r²SCAN gives V_O near the a-Al2O3/a-InGaZnO4 interface (5.1 Å into the amorphous Al2O3 from interface 2, total charge +2, reaction: H in the O vacancy + H on a nearby anion → the vacancy + H2) (remark: one path at one site in one model; not checked against measurements) a forward barrier height of 0.98 eV.
HSE predicts that a C dangling bond (backed by three Si) near the interface of SiO2 on the polar faces of 4H-SiC (0.8 Å into the 4H-SiC from interface 2, the C face, (000-1), of 4H-SiC against SiO2, total charge +1, reaction: among the atoms of C-H + H on an anion, a step that breaks C-H and C-H and forms H-H) (remark: one path at one site in one model; a more direct path may be much lower; a higher saddle may be missing; this method missed its lab check) has a forward barrier height of 2.98 eV and an energy of the transition state relative to the final state of 0.95 eV.
r²SCAN+rVV10 gives regular zinc-oxygen bond near the interface of amorphous SiO2 on amorphous InGaZnO4 (0.6 Å into the amorphous SiO2 from interface 1, total charge 0, reaction: Zn-O + HF → Zn-F + H-O) (remark: one path at one site in one model; not checked against measurements) a forward barrier height of 1.12 eV, an energy of the transition state relative to the final state of 0.09 eV and a total-energy change from initial to final state of 1.02 eV.
RPBE gives an O vacancy near the interface of amorphous HfO2 on amorphous InGa3Zn2O8 (6.3 Å into the amorphous InGa3Zn2O8 from interface 1, total charge 0, reaction: the O vacancy + H2 → 2 H on its cations) (remark: one path at one site in one model; an end point may not be fully relaxed; not checked against measurements) a forward barrier height of 0.54 eV, an energy of the transition state relative to the final state of 0.65 eV and a total-energy change from initial to final state of -0.11 eV.
r²SCAN gives an O vacancy near the interface of amorphous HfO2 on amorphous InGaZn4O7 (1.0 Å into the amorphous HfO2 from interface 1, total charge 0, reaction: the O vacancy + H2 → 2 H on its cations) (remark: one path at one site in one model; not checked against measurements) a forward barrier height of 0.07 eV, an energy of the transition state relative to the final state of 1.57 eV and a total-energy change from initial to final state of -1.50 eV.
RPBE gives a near-interface Al dangling bond back-bonded to three N for Si3N4 on polar Al0.25Ga0.75N faces (0.7 Å into the Al0.25Ga0.75N from interface 1, the metal face, (0001), of Al0.25Ga0.75N against Si3N4, total charge 0, reaction: Al• + H2 → Al-H + H) (remark: one path at one site in one model; the H2 is bound to the site; the released atom ends up bonded, not free; not checked against measurements) a forward barrier height of 0.57 eV, an energy of the transition state relative to the final state of 1.27 eV and a total-energy change from initial to final state of -0.69 eV.
HSE predicts that a Si dangling bond (backed by two Si and one O) near the interface of HfO2/SiO2 on Si(001) (0.6 Å into the Si from interface 1, the upper (001) face of Si against SiO2, total charge +1, reaction: Si-H + H on an anion → bare Si + H2) (remark: one path at one site in one model; this method missed its lab check) has a forward barrier height of 0.29 eV, an energy of the transition state relative to the final state of 0.19 eV and a total-energy change from initial to final state of 0.10 eV.
r²SCAN gives an N dangling bond (back-bonded to two Si) near the nitrided SiO2/Si(110) interface (0.3 Å into the amorphous SiO2 from interface 2, total charge 0, reaction: N-H → bare N + H in a nearby bond) (remark: one path at one site in one model; not checked against measurements) a forward barrier height of 3.00 eV, an energy of the transition state relative to the final state of 1.00 eV and a total-energy change from initial to final state of 2.00 eV.
LC-ωPBE predicts that a threefold-coordinated As with a dangling bond (bonded to one Al, one Ga and one In) near the interface of Al$_{2}$O$_{3}$ on As-terminated (001) In$_{0.5}$Ga$_{0.5}$As (1.1 Å into the In0.5Ga0.5As from interface 1, the upper As-terminated (001) face of In0.5Ga0.5As against Al2O3, total charge 0, reaction: among the atoms of As• + H2O, a step that breaks O-H and forms As-H) (remark: one path at one site in one model; a more direct path may be much lower; may include a change elsewhere in the stack; not checked against measurements) has a forward barrier height of 0.39 eV.
r²SCAN predicts that ordinary oxygen site in the vicinity of the interface of amorphous Al2O3 on amorphous In3GaZn2O8 (4.2 Å into the amorphous In3GaZn2O8 from interface 2, total charge +1, reaction: O-H → H on another O, sought towards the channel's middle) (remark: one path at one site in one model; not checked against measurements) has a forward barrier height of 0.21 eV.
HISS gives a regular Hf-O bond near the interface of orthorhombic Hf0.5Zr0.5O2(100) on amorphous SiO2 (0.2 Å into the orthorhombic Hf0.5Zr0.5O2 from interface 1, total charge 0, reaction: Hf-O + H2 → Hf-H + H-O) (remark: one path at one site in one model; not checked against measurements) a forward barrier height of 2.35 eV, an energy of the transition state relative to the final state of 1.92 eV and a total-energy change from initial to final state of 0.43 eV.
LC-ωPBE gives a Ge3≡Ge• dangling bond near the GeO2/Ge(001) interface, model 2 (0.2 Å into the Ge from interface 2, total charge 0, reaction: Ge• + H2 → Ge-H + H) (remark: one path at one site in one model; the released atom ends up bonded, not free; not checked against measurements) a forward barrier height of 1.24 eV, an energy of the transition state relative to the final state of 1.52 eV and a total-energy change from initial to final state of -0.28 eV.